## InP in F-43m, Sn on In's site at the P core of the 30° Shockley partial, Burgers vector 1/6⟨112⟩, line along ⟨110⟩, glide plane (111), core structure: glide set, with its core atoms paired along the line, one defect per 16.7 Å of line
r2SCAN results
dNN(Sn) at the dislocation core, q = +1: 2.49 Å
Löwdin charge on Sn at the dislocation core in charge state +1: 0.60 e
core-centre distance of the minimum-energy site, charge +1: 6.5 Å
Voronoi excess volume, before segregation, of its most favourable core site at charge +1: -2.6 %